Calculated properties

| formula | system | functional | remark | reaction energy (each species adsorbed separately) [eV] |
|---|---|---|---|---|
| reaction between adsorbed acetylacetonate and adsorbed atomic oxygen forming CH3C(O)CC(CH3)O* and OH* on Mo(110) | acac: acetylacetonate | optB88-vdW//rev-vdW-DF2 | not checked against measurements | 0.65 |
| CF4* dissociation to CF3* + F* at the (0001) surface of ruthenium | - | RPBE//rev-vdW-DF2 | not checked against measurements | -0.03 |